Simulation summary

At the RPBE//rev-vdW-DF2 level, an adlayer of Cp on N-terminated ε-TaN(10-11) (surface cell area 1.96 nm²) (remark: not checked against measurements) shows an E<sub>form</sub> per adsorbate (mean, 3.6 nm⁻², reference states CH<sub>4</sub>(g), H<sub>2</sub>(g)) of 6.00 eV.
According to rev-vdW-DF2, an adlayer of atomic P on Pt(111) (1.29 nm² cell) has an E<sub>form</sub> per adsorbate (mean, 0.8 nm⁻², reference states PH<sub>3</sub>(g), H<sub>2</sub>(g)) of -2.35 eV, an E<sub>form</sub> per adsorbate (mean, 2.3 nm⁻², reference states PH<sub>3</sub>(g), H<sub>2</sub>(g)) of -2.23 eV, an E<sub>form</sub> per adsorbate (mean, 4.7 nm⁻², reference states PH<sub>3</sub>(g), H<sub>2</sub>(g)) of -2.11 eV, an E<sub>form</sub> per adsorbate (mean, 5.4 nm⁻², reference states PH<sub>3</sub>(g), H<sub>2</sub>(g)) of -2.00 eV, an E<sub>form</sub> per adsorbate (mean, 6.2 nm⁻², reference states PH<sub>3</sub>(g), H<sub>2</sub>(g)) of -1.87 eV and an E<sub>form</sub> per adsorbate (mean, 7.0 nm⁻², reference states PH<sub>3</sub>(g), H<sub>2</sub>(g)) of -1.75 eV.
According to r²SCAN+rVV10//rev-vdW-DF2, NH<sub>2</sub>-covered Si-terminated PtSi(011) (cell axes b < a < c) (surface cell area 1.58 nm²) (remark: not checked against measurements) has an E<sub>form</sub> per adsorbate (mean, 0.6 nm⁻², reference states NH<sub>3</sub>(g), H<sub>2</sub>(g)) of -1.35 eV, an E<sub>form</sub> per adsorbate (mean, 2.5 nm⁻², reference states NH<sub>3</sub>(g), H<sub>2</sub>(g)) of -1.36 eV and an E<sub>form</sub> per adsorbate (mean, 5.1 nm⁻², reference states NH<sub>3</sub>(g), H<sub>2</sub>(g)) of -1.36 eV.
At the r²SCAN+rVV10//rev-vdW-DF2 level, CH<sub>3</sub>O adlayer on the Ru(10-15) surface (surface cell area 1.35 nm²) (remark: a forced packing, past saturation) shows a ΔE<sub>f</sub> per adsorbate at θ = 11.8 nm⁻² (ref. CH<sub>4</sub>(g), H<sub>2</sub>O(g), H<sub>2</sub>(g)) of 0.97 eV.
At the RPBE//rev-vdW-DF2 level, an adlayer of CN on the Si-terminated (111) surface of NiSi<sub>2</sub> (surface cell area 1.15 nm²) (remark: not checked against measurements; the surface itself rearranges; at best metastable in rev-vdW-DF2; lies above a mixture of thinner and denser layers in rev-vdW-DF2; may be far too high, as forms that rebuild the surface were set aside) shows a ΔE<sub>f</sub> per adsorbate at θ = 13.0 nm⁻² (ref. CH<sub>4</sub>(g), NH<sub>3</sub>(g), H<sub>2</sub>(g)) of 3.62 eV and a ΔE<sub>f</sub> per adsorbate at θ = 13.9 nm⁻² (ref. CH<sub>4</sub>(g), NH<sub>3</sub>(g), H<sub>2</sub>(g)) of 3.61 eV.
According to optB88-vdW//rev-vdW-DF2, Br/TaSi<sub>2</sub>(10-12) adlayer system with atomic Br on the Si termination (surface cell area 1.53 nm²) (remark: not checked against measurements) has an average formation energy per adsorbed species at 0.7 per square nanometre, relative to Br<sub>2</sub> in the gas phase of -1.90 eV, an average formation energy per adsorbed species at 2.6 per square nanometre, relative to Br<sub>2</sub> in the gas phase of -1.92 eV, an average formation energy per adsorbed species at 3.9 per square nanometre, relative to Br<sub>2</sub> in the gas phase of -1.88 eV, an average formation energy per adsorbed species at 5.2 per square nanometre, relative to Br<sub>2</sub> in the gas phase of -1.89 eV and an average formation energy per adsorbed species at 6.5 per square nanometre, relative to Br<sub>2</sub> in the gas phase of -1.81 eV.
According to RPBE//rev-vdW-DF2, atomic boron overlayer on the molybdenum (111) surface (surface cell area 1.2 nm²) (remark: the surface itself rearranges) has an E<sub>form</sub> per adsorbate (mean, 14.1 nm⁻², reference states BH<sub>3</sub>(g), H<sub>2</sub>(g)) of -1.48 eV.
At the r²SCAN+rVV10//rev-vdW-DF2 level, atomic oxygen on Al-terminated gamma-TiAl(110) (surface cell area 1.37 nm²) (remark: not checked against measurements; the slab's lower magnetic state isn't used) shows an average formation energy per adsorbed species at 0.7 per square nanometre, relative to O<sub>2</sub> in the gas phase of -4.57 eV.